[r2SCAN+rVV10 shifted to the HSE06 gap] Tm2TbNa3Te6 [C2/m, monoclinic]: refractive index at 589 nm normal to the ab plane = 2.71, refractive index for 589 nm light polarised parallel to the b-axis = 3.01, refractive index along the a axis at 589 nm = 3.01
[r2SCAN+rVV10 shifted to the HSE06 gap] C5H5F5O2Zn [P-1, triclinic]: n (λ = 589 nm, E at 28° to b) = 1.54, refractive index n for 589 nm light polarised at 53° to the c axis = 1.55, n(589 nm) at 20° from the a axis = 1.62
[r2SCAN shifted to the HSE06 gap] Rb2BO3 [P63/mmc, hexagonal]: n⊥c (λ = 589 nm) = 2.96, nc(589 nm) = 1.50
[r2SCAN+U shifted to the HSE06 gap] V3OF7 [C2221, orthorhombic]: refractive index along the a axis at 589 nm = 1.58, refractive index for 589 nm light polarised parallel to the b-axis = 1.64, nc(589 nm) = 3.18
[r2SCAN+rVV10 shifted to the HSE06 gap] ordered Mg0.5Zn0.5Se [Pna21, orthorhombic]: refractive index along the a axis at 589 nm = 2.37, refractive index for 589 nm light polarised parallel to the b-axis = 2.37, nc(589 nm) = 2.39
[r2SCAN+U+rVV10 shifted to the HSE06 gap] Co2AgCs3Br8 [P-3m1, trigonal]: n⊥c (λ = 589 nm) = 1.83, nc(589 nm) = 1.86
[r2SCAN shifted to the HSE06 gap + spin-orbit coupling] AuBiOTe [P4/nmm, tetragonal]: n⊥c (λ = 589 nm) = 3.82, nc(589 nm) = 4.51
[r2SCAN shifted to the HSE06 gap] Cu2SiS3 [Fdd2, orthorhombic]: refractive index along the a axis at 589 nm = 2.94, refractive index for 589 nm light polarised parallel to the b-axis = 2.90, nc(589 nm) = 2.93